Simulation summary

With r²SCAN, we obtain for Ti5NbRh4 (space group P4/mmm, no. 123) a bulk resistivity times mean free path along the axis where the product is largest of 40.6 ×10⁻¹⁶ Ω m².
Calculations on YNi3P2 (space group C2/m, no. 12) with r²SCAN yield a bulk resistivity times mean free path along the axis where the product is largest of 19.0 ×10⁻¹⁶ Ω m².
With r²SCAN, we obtain for Y4Ir3Ag (space group P4/mmm, no. 123) a bulk resistivity times mean free path along the axis where the product is largest of 21.1 ×10⁻¹⁶ Ω m².
Calculations on Zr2Rh (space group Pnma, no. 62) with r²SCAN yield a bulk resistivity times mean free path along the axis where the product is largest of 30.2 ×10⁻¹⁶ Ω m².
With r²SCAN, we obtain for BiP5 (space group P21/m, no. 11) a bulk resistivity times mean free path along the axis where the product is largest of 946 ×10⁻¹⁶ Ω m².
With r²SCAN, we obtain for Sr3PtZn3 (space group C2/m, no. 12) a bulk resistivity times mean free path along the axis where the product is largest of 38.5 ×10⁻¹⁶ Ω m².
With r²SCAN, we obtain for La5Cu2Al (space group I4/mcm, no. 140) a bulk resistivity times mean free path along the axis where the product is largest of 25.0 ×10⁻¹⁶ Ω m² and a transport spin polarization Pt of 1 %.
With r²SCAN, we obtain for Ba8Ni2Ag (space group C2/m) a bulk resistivity times mean free path along the axis where the product is largest of 53.7 ×10⁻¹⁶ Ω m² and a transport spin polarization Pt of -14 %.